Simulation summary

Ga4Se3S (No. 12), nanosheet, 2 layers
functional: r²SCAN-L
hole eff. mass (directional harmonic avg.): 3.100 m₀

HfCoSi2 (No. 63), (001) slab, 13.6 Å film
functional: PET-OMat-S (machine-learned potential)
surface energy γ: 1.51 J/m^2

NaLiC2N2 (Pmc21)
functional: DFT (r2SCAN)
remark: doubtful
electron band mass: 2.73 m₀

VAl4O7 (No. 63), v_O× defect (site 3 of 3), 24-atom cell, from the pure elements
functional: DFT (r2SCAN)
E_f: 6.43 eV

Ba2Pt4Ga3Sn (No. 115), He_i× defect, 30-atom cell
functional: OFR2
mean density of states in a window of roughly ±0.4 eV centred on EF: 0.469 states/eV per atom

RhAuGa3 (C2/m)
functional: optB88-vdW
mean density of states in a window of roughly ±0.2 eV centred on EF: 0.369 states/eV per atom

Cs3GeF7 (P4/mbm), neutral Cs vacancy (6-fold site), 44-atom cell
functional: hybrid DFT (HSE06)
calculated max. energy gap near EF: 6.950 eV
calculated gap between the highest occupied and lowest unoccupied levels: 0.132 eV
cell spin magnetic moment: 1 μB
maximum atom-resolved spin moment: 0.421 μB

Ti3Zn2Ga (No. 65), (100) slab, 7.9 Å film
functional: r²SCAN+SOC
work function Φ: 4.09 eV

rhombohedral LaAlO3, Ti_La defect, 1 in 8
functional: SevenNet-0 (machine-learned potential)
substitution energy: 3.57 eV

Mn3Fe3PtNi (No. 99)
functional: DFT (r2SCAN)
calculated energy band gap: 0.00 eV

CaY2As2 (P4/mbm), (101) surface, 10.5 Å film
functional: PET-OMAD-S (machine-learned potential)
surface energy γ: 1.20 J/m^2

K2LiBP2 (C2/m)
functional: DFT (r2SCAN)
atomic volume: 24.6 Å^3/atom

InGaF6 (No. 148), (11-20) slab, 12.9 Å film
functional: GAM
EA: 6.14 eV

RuIrO4 (No. 65), (010) slab, 9.5 Å film
functional: PBEsol+DMFT
long-time d-shell moment in the paramagnet (maximum over sites): 0.398 μB
largest instantaneous d-shell magnetic moment: 1.484 μB
quasiparticle mass enhancement 1/Z: 1.240

β-Cr2N, Ti_Cr defect, 1 in 18
functional: hybrid DFT (HSE06)
mean density of states in a window of roughly ±0.4 eV centred on EF: 0.638 states/eV per atom

Fe7Ga3 (No. 12)
functional: PET-OMat-S (machine-learned potential)
lowest zone-center optical phonon frequency (negative if imaginary): 89.75 1/cm

Ni2AuInSb (No. 156)
functional: BLYP
mean density of states in a window of roughly ±0.4 eV centred on EF: 0.448 states/eV per atom

LaZnSi (No. 187), (11-20) slab, 16.7 Å film
functional: DFT (r2SCAN)
surface energy γ: 1.36 J/m^2

α-As2Te3, Lu_Te defect (site 3 of 3), 1 in 18
functional: rVV10
remark: doubtful
substitution energy: -1.22 eV

IrCo2Ni (No. 123), Mn_Co defect, 12.5% Mn
functional: DFT (r2SCAN)
c: 3.675 Å
avg. dopant–NN distance (12 neighbors): 2.598 Å
volumetric strain based on volume per atom: 1.179 %

BaInP (No. 129), V_In× defect, 24-atom cell, from the pure elements
functional: MACE-MPA-0 (machine-learned potential)
E_f: 1.46 eV

CoNiGe (No. 26), (100) slab, 9.4 Å film
functional: HISS
mean density of states in a window of roughly ±0.2 eV centred on EF: 0.176 states/eV per atom
near-EF spin polarization: 20.36 %
maximum atom-resolved spin moment: 1.862 μB

Sc3ZrPd2 (No. 123)
functional: DFT (r2SCAN)
mean density of states in a window of roughly ±0.2 eV centred on EF: 0.873 states/eV per atom

CsCuS (Cmcm), (100) surface, 10.5 Å film
functional: WC
ionization energy: 2.28 eV